| Crystal | Symmetry | Method | Reuss bulk modulus at 300 K from a machine-learning interatomic potential [GPa] |
|---|---|---|---|
| Zn2Cd5Tm2 | C2/m | a learned potential, Reuss's bound at 300 K, on a structure that the potential relaxed and DFT didn't | 63.6 |
| NbTiLu2C4 | P2/m | a learned potential, Reuss's bound at 300 K, on a structure that the potential relaxed and DFT didn't | 204.8 |